Calculated properties

formula; symmetry; case; method; remark; result
perovskite BaTiO₃ with 1 Ti replaced by Al and 1 O by F in a supercell of 8 formula units; -; most stable arrangement identified, unstressed, Cm (No. 8), pseudo-cubic frame a ≤ b ≤ c, mechanically clamped monodomain at 0 K; DFT-LDA; "the same calculation in r2SCAN+rVV10 missed its lab check; seems to include a switch that may be irreversible; the cell is polar, so this may be a frozen ferroelectric's response"; "b-axis relative permittivity between −1 and +1 MV/cm 147; induced dipole moment per unit volume along b at 1 MV/cm (dielectrically stiffer sense) 10.92 μC cm⁻²; ESD at 1 MV/cm along b (stiffer bias polarity) 3.84 J/cm³; b-axis polarization induced by a 1 MV/cm field of the softer polarity 14.96 μC cm⁻²; stored energy density at 1 MV/cm along the b axis for the softer field polarity 3.91 J/cm³"
zincblende indium monophosphide; F4̄3m, No. 216; (V_In–V_P) defect complex, charge -2, atom: In with 4 P at 2.52 to 2.59 Å, 4.0 Å from the defect; r2SCAN meta-GGA; -; "In Bader charge q (ground state) 0.79 e; Δq_Bader(In) relative to the pristine bulk -0.03 e"
low-density amorphous InGaZnO₄ (4.75 g/cm³); -; "O atom (neighbours Ga at 1.87 Å (which has 4 O), In at 2.15 Å (5 O), In at 2.26 Å (5 O), In at 2.27 Å (5 O); 2.49 Å from the defect) at interstitial H (charge -1; as H on metal; nearest metals In at 1.9 Å, In at 2.1 Å, In at 2.8 Å, In at 2.8 Å and Zn at 2.9 Å)"; r²SCAN ΔSCF; "not checked against measurements; a learned potential made the glass; the structure isn't a minimum in HSE06; usually not the lowest form at this charge; without the cell's charged background, about 0.2 eV higher per unit of positive charge"; oxygen 1s core-level binding energy minus its mean value in the film without defects 0.01 eV
rhombohedral aluminium trifluoride; -; Clᵢ; HSE06 hybrid DFT; "a lower state may be missing; the carriers may be the host's own; a charge may not be stable; the host's gap may be too narrow; the guest may have taken a host atom's site; this method missed its lab check"; "(3+/+) thermodynamic transition level above the valence band edge 1.36 eV; (3+/+) thermodynamic transition level below the conduction band edge 9.18 eV"
amorphous Al2O3 with 7.2 OH per nm²; -; bis(tert-butylimido)bis(dimethylamido)molybdenum adsorbed, 2.22 nm² cell; r²SCAN+rVV10; "includes a surface proton's move; one patch of a glass that a learned potential made; the slab has a lower form"; "change in the cell's dipole moment on adsorption (positive if its positive end points outward) 0.87 e Å; ΔZPE for adsorption 0.13 eV; ΔS_ads^harm at 250 °C, 1 bar -320 J/(mol K)"
gas-phase dissociative ionization e⁻ + IrCp(CO)(py) → IrCp(CO) + pyridine⁺ + 2 e⁻; -; py: pyridine; B2GP-PLYP-D3(BJ)//ωB97X-D3(BJ); "not checked against measurements; a ground state's spin is unsure"; thermochemical onset at 0 K 11.26 eV
bare monoclinic HfO2(001); -; "etch step *Hf + *OH + HBr(g) → *Hf-Br + H2O(g) (HBr turning OH into H2O; once the site has reacted with 1 HBr), 1.06 nm² cell"; r²SCAN+rVV10; "not checked against measurements; a higher saddle may lie on the way; a lower path may exist; the reference surface relaxed to a lower form; the saddle covers only a later part of the step; the surface is metastable, as it has a lower form"; "intrinsic activation energy (relative to the adsorbed reactant) 0.44 eV; E_TS − E_separated reactants -0.24 eV; effective activation energy E_a,eff (largest uphill climb from any state to a later one, desorption included) 0.53 eV"
the gas-phase reaction [InMe]2 → 2 InMe; -; -; a collision-limit estimate on ωB97M(2)//PBE0-D3(BJ); "not checked against measurements; at the collision or kT/h limit"; "log10(k∞,max/s⁻¹) at 200 °C 13.0; log10(k∞,max/s⁻¹) at 300 °C 13.1; log10(k∞,max/s⁻¹) at 400 °C 13.1"